DFT results

r2SCAN+rVV10 run on PtZrHfS6, neutral Hf_Pt in a sheet, 36-atom simulation cell finished: conduction band minimum below the vacuum level = 5.21 eV